formula, system, functional, remark, result
pre-reaction complex of the gas-phase addition MoO2I2 + CH3OH → MoO(CH3O)(OH)I2, multiplicity = 1, ωB97X-D3(BJ), -, "ΔS(298 K, 1 bar) relative to separated reactants -152.5 J/(mol K); Hirshfeld group charge Q of the atoms originating from the first reactant -0.13 e"
intermediate in the gas-phase exchange of ligands between BCl3 and AlH3 to give BHCl2 and AlH2Cl, "total spin 0, having both the existing and the new bonds", ωB97X-D3(BJ), -, "ΔS(298 K, 1 bar) relative to separated reactants -136.5 J/(mol K); bond length d_B–Al of the additional bond between the two reacting species 2.48 Å; B-Al Mayer bond order (extra bond between the reactants) 0.19; Hirshfeld group charge Q of the atoms originating from the first reactant -0.13 e"
product complex of the gas-phase reaction Hf(N(CH3)2)3Cp + SiH(NH2)3 → HfH(N(CH3)2)2Cp + Si(NH2)3(N(CH3)2), singlet; second reactant: a molecular model of a hydride on nitride; surface modeled: silicon nitride, ωB97X-D3(BJ), -, "ΔS(298 K, 1 bar) relative to separated reactants -244.4 J/(mol K); bond length d_Hf–Si of the additional bond between the two reacting species 2.91 Å; Hf-Si Mayer bond order (extra bond between the reactants) 0.25; bond length d_Hf–N of the additional bond between the two reacting species 2.41 Å; Hf-N Mayer bond order (extra bond between the reactants) 0.43; Hirshfeld group charge Q of the atoms originating from the first reactant 0.01 e"
precursor complex for gas-phase conversion of HCl and SiH(NH2)3 into H2 and SiCl(NH2)3, singlet; second reactant: a molecular model of a hydride on nitride; surface modeled: silicon nitride, ωB97X-D3(BJ), -, "ΔS(298 K, 1 bar) relative to separated reactants -127.1 J/(mol K); bond length d_H–N of the additional bond between the two reacting species 1.73 Å; H-N Mayer bond order (extra bond between the reactants) 0.12; Hirshfeld group charge Q of the atoms originating from the first reactant -0.14 e"
the product complex of the gas-phase ligand exchange Hf(CH3O)4 + Al(CH3)3 → Hf(CH3O)3(CH3) + Al(CH3O)(CH3)2, singlet, ωB97X-D3(BJ), -, "ΔS(298 K, 1 bar) relative to separated reactants -184.0 J/(mol K); bond length d_O–Al of the additional bond between the two reacting species 1.83 Å; O-Al Mayer bond order (extra bond between the reactants) 0.61; Hirshfeld group charge Q of the atoms originating from the first reactant 0.15 e"
prereaction complex for the insertion NbF5(g) + SiF2(g) → Nb(SiF3)F4(g), multiplicity = 1, ωB97X-D3(BJ), -, "ΔS(298 K, 1 bar) relative to separated reactants -159.0 J/(mol K); bond length d_Nb–F of the additional bond between the two reacting species 2.09 Å; Nb-F Mayer bond order (extra bond between the reactants) 0.38; Hirshfeld group charge Q of the atoms originating from the first reactant 0.05 e"
pre-reactive complex for the oxidative addition reaction IrCl3 + HCl → IrHCl4 in the gas phase, on the triplet surface, ωB97X-D3(BJ), -, "ΔS(298 K, 1 bar) relative to separated reactants -135.3 J/(mol K); Hirshfeld group charge Q of the atoms originating from the first reactant -0.28 e; integrated spin density on the atoms of reactant 1 1.96"
prereaction complex for the insertion RhCl(PF3)2(g) + SiF2(g) → Rh(SiClF2)(PF3)2(g), multiplicity = 1, ωB97X-D3(BJ), -, "ΔS(298 K, 1 bar) relative to separated reactants -172.5 J/(mol K); Hirshfeld group charge Q of the atoms originating from the first reactant -0.04 e"
reactant complex of the gas-phase reaction Al(CH3CH(CH3)O)(CH3)2 + Si(OH)3(Si(OH)3) → Al(Si(OH)3)(CH3)2 + Si(OH)3(OCH(CH3)2), "singlet; second reactant: a molecular model of an oxygen vacancy, which is an Si-Si bond; surface modeled: silica", ωB97X-D3(BJ), -, "ΔS(298 K, 1 bar) relative to separated reactants -214.7 J/(mol K); bond length d_Al–O of the additional bond between the two reacting species 1.93 Å; Al-O Mayer bond order (extra bond between the reactants) 0.52; Hirshfeld group charge Q of the atoms originating from the first reactant -0.14 e"
pre-reactive complex for the oxidative addition reaction RhCl3 + NH3 → RhH(NH2)Cl3 in the gas phase, multiplicity = 1, ωB97X-D3(BJ), a ground state's spin is unsure, "ΔS(298 K, 1 bar) relative to separated reactants -143.5 J/(mol K)"
product complex in the Pt(CH2CHCH2)(SiH3) + SiH3CH2CHCH2 silylation channel of the gas-phase Pt(CH2CHCH2)2 + Si2H6 reaction, multiplicity = 1, ωB97X-D3(BJ), -, "ΔS(298 K, 1 bar) relative to separated reactants -154.6 J/(mol K); d(C–Si) of the shorter extra bond linking the two reactants 2.84 Å; MBO(C–Si) for the shorter additional inter-reactant bond 0.15; C···Si separation in the longer of the additional bonds joining the reactants 3.07 Å; C-Si Mayer bond index for the longer of the additional bonds between the reactant fragments 0.16; Hirshfeld group charge Q of the atoms originating from the first reactant 0.14 e"
MoBr4···H pre-reaction complex for gas-phase abstraction leading to MoBr3 + HBr, multiplicity = 4, ωB97X-D3(BJ), -, "ΔS(298 K, 1 bar) relative to separated reactants -81.3 J/(mol K); bond length d_Mo–H of the additional bond between the two reacting species 1.83 Å; Mo-H Mayer bond order (extra bond between the reactants) 0.49; Hirshfeld group charge Q of the atoms originating from the first reactant -0.03 e; integrated spin density on the atoms of reactant 1 2.73"